ωB97M-V//ωB97X-D3(BJ) gives gaseous Ru(NMe2)2 (name: bis(dimethylamido)ruthenium) (remark: not checked against measurements) a vertical IP of 6.59 eV, an adiabatic ionisation potential (AIP) of 6.40 eV and an EA_vert of 0.62 eV.
transition-state theory on optB88-vdW//r2SCAN+rVV10 gives methoxo(methyl)bis(methylcyclopentadienyl)hafnium adsorbed on a full inhibitor layer of acetic acid (bound by AcOH + OH* → C2H3O2* + H2O; 3.4 per nm²) on amorphous SiO2 with 4.1×10¹⁴ OH/cm² (surface cell area 1.45 nm²) (remark: not checked against measurements; one patch of a glass that a learned potential made; the slab has a lower form; with estimated vibrations) an Arrhenius activation energy for molecular desorption (250 °C) of 1.02 eV, a decadic logarithm of the molecular desorption rate constant in s⁻¹ at 150 °C of 6.6, a decadic logarithm of the molecular desorption rate constant in s⁻¹ at 250 °C of 8.9 and a decadic logarithm of the molecular desorption rate constant in s⁻¹ at 350 °C of 10.5.
RPBE on rescaled rev-vdW-DF2 geometries predicts that C diffusion toward the bulk at the Si-terminated TaSi2(10-12) surface (C coverage 1.0 atoms/nm², from the most stable surface site to the most stable subsurface site up to 2.15 Å deep) (remark: not checked against measurements) has a zero-point-exclusive overall barrier height of 1.00 eV.
PBE0-D3(BJ)//ωB97X-D3(BJ) gives the loss of Cl⁻ from AsCl2 on gas-phase electron attachment to leave neutral AsCl (remark: not checked against measurements) a thermodynamic threshold energy at 0 K of -0.31 eV.